Computed values

With r²SCAN, we obtain for KGeBi in R3m, rhombohedral a formation enthalpy of -0.2 eV per atom. Calculations on Ba₄Hg₂BiAsSb₂ in Pm, monoclinic with AM05 (remark: doubtful: it includes the strain energy of another functional's geometry) yield a formation enthalpy of -0.8 eV per atom. Calculations on Ti₂NbTa₃N₆ in R3, rhombohedral with r²SCAN yield a formation enthalpy of -1.3 eV per atom. With GGA-PBEsol, we obtain for CaLi₂AlS₄ in I-42m, tetragonal a formation enthalpy of -1.3 eV per atom. Calculations on La2NiCuGe2 in P-6m2 with GGA-PBEsol yield a formation enthalpy of -0.7 eV per atom. Calculations on MoFe₂GaN in P4/mmm, tetragonal with r²SCAN yield a formation enthalpy of -0.2 eV per atom. With DFT-LDA, we obtain for Zn₄OTe₃ in P-43m, cubic (remark: doubtful: it includes the strain energy of another functional's geometry) a formation enthalpy of -0.5 eV per atom. Calculations on Sn2ZnO3 in P21/m with HSE yield a formation enthalpy of -1.2 eV per atom. Calculations on BiInSb₂Te₆ in Cm, monoclinic with DFT-LDA yield a formation enthalpy of -0.2 eV per atom. Calculations on Au2AgIn2Sn in P-4m2 with rMS-RPBEl yield a formation enthalpy of -0.2 eV per atom. Calculations on KLi2SbSe4 in I-42m with GGA-PBEsol yield a formation enthalpy of -0.8 eV per atom. With RPA@r2SCAN, we obtain for CdCN₂ in R-3m, rhombohedral a formation enthalpy of 0.1 eV per atom. Calculations on Ti₃Zn₂In in P4/mmm, tetragonal with HSE yield a formation enthalpy of -0.2 eV per atom. With BLYP, we obtain for InGa₂Sb₃ in C2/m, monoclinic (remark: doubtful: it includes the strain energy of another functional's geometry) a formation enthalpy of -0.1 eV per atom. With HSE, we obtain for La2IrAg in P4/mmm a formation enthalpy of -0.4 eV per atom. With PET-MAD-S 1.6 (machine-learned potential), we obtain for Ta2AlC in R-3m a formation enthalpy of -0.6 eV per atom. With PBEsol+D3, we obtain for CaMg₂Ga₂N₄ in Cm, monoclinic a formation enthalpy of -1.0 eV per atom. With DFT-LDA, we obtain for As4O2SeS3 in P1 (remark: doubtful: it includes the strain energy of another functional's geometry) a formation enthalpy of -0.5 eV per atom. With GGA-PBEsol, we obtain for CdGeO3 in R-3c a formation enthalpy of -1.5 eV per atom. Calculations on ScSb₃Se₄TeS in Pm, monoclinic with DFT-LDA yield a formation enthalpy of -0.6 eV per atom. Calculations on Cu3Ge in Pm-3m with rVV10 (remark: doubtful: it includes the strain energy of another functional's geometry) yield a formation enthalpy of 0.1 eV per atom. Calculations on pyrite-type MgSe₂ with HSE (remark: doubtful: it includes the strain energy of another functional's geometry) yield a formation enthalpy of -1.0 eV per atom. Calculations on MoPt₃ in P6₃/mmc, hexagonal with optB86b-vdW (remark: doubtful: it includes the strain energy of another functional's geometry) yield a formation enthalpy of -0.2 eV per atom. Calculations on Be2Mg2SeTe3 in P-4m2 with HSE yield a formation enthalpy of -0.8 eV per atom.